Simulation summary

At the harmonic transition-state theory on r2SCAN+rVV10//rev-vdW-DF2 level, the surface reaction CCHCHCHCHC_ads → CCHCHCHCC_ads + H_ads on single-crystal Ir(100) (remark: the same calculation in rev-vdW-DF2 missed its lab check on barriers) shows a log10(kf/s⁻¹) at 200 °C of 9.6, a log10(kf/s⁻¹) at 300 °C of 10.2, a log10(kf/s⁻¹) at 400 °C of 10.6 and a lg(k_rev/s⁻¹) at 300 °C, site-normalised, unit coverages of 4.9. At the harmonic transition-state theory on rev-vdW-DF2 level, the elementary step TaBr5* → TaBr4* + Br* on Al3Ta(110) (Al termination) with CH3CH(CH2)CH3 pre-adsorbed at 3.6 per nm² (surface cell area 1.4 nm²) (remark: this method missed its lab check on clean surfaces' barriers; the layer rearranges into a higher form than its reference, and a lower one may exist; may be too fast, as any rise to the separated fragments isn't counted) shows a log10(kf/s⁻¹) at 200 °C of 7.2, a log10(kf/s⁻¹) at 300 °C of 8.2 and a log10(kf/s⁻¹) at 400 °C of 8.9.